[r2SCAN+U+rVV10] ZrMnBr6 (R3, no. 146): formation energy from the elements = -1.47 eV atom⁻¹
[HSE06] IrAlBiO6 (P312, no. 149): formation energy from the elements = -1.40 eV atom⁻¹
[r2SCAN] Co4N (Pm-3m, no. 221): formation energy from the elements = 0.09 eV atom⁻¹
[rev-vdW-DF2] BiPbO2F (P3m1, no. 156): formation energy from the elements = -1.63 eV atom⁻¹
[r2SCAN] FeThP2 (P4/nmm, no. 129): formation energy from the elements = -0.97 eV atom⁻¹
[r2SCAN] Ca2MgOsO6 (P21/c): formation energy from the elements = -2.46 eV atom⁻¹
[r2SCAN] IrSc3C4 (Immm, no. 71): formation energy from the elements = -0.62 eV atom⁻¹
[r2SCAN+rVV10] RbCoCl3 (Pm-3m): formation energy from the elements = -1.59 eV atom⁻¹
[r2SCAN+U+rVV10] ThCoI6 (R3, no. 146): formation energy from the elements = -0.94 eV atom⁻¹
[r2SCAN+U] Ac2Ni2O5 (P4/mmm): formation energy from the elements = -2.53 eV atom⁻¹
[r2SCAN] Cu6GdO8Cl (Fm-3m, no. 225): formation energy from the elements = -1.24 eV atom⁻¹
[r2SCAN+rVV10] Pt3Cd2Tl2S6 (R-3m, no. 166): formation energy from the elements = -0.58 eV atom⁻¹
[r2SCANh] Ca2BaN2 (P-3m1, no. 164): formation energy from the elements = -0.74 eV atom⁻¹
[PBE] HfGd2O4Te (P4/mmm, no. 123): formation energy from the elements = -3.02 eV atom⁻¹
[r2SCAN] YMgAg (P-62m): formation energy from the elements = -0.28 eV atom⁻¹
[r2SCAN] Ag2Cu3Ru2Y12 (Imm2, no. 44), non-spin-polarized: formation energy from the elements = -0.20 eV atom⁻¹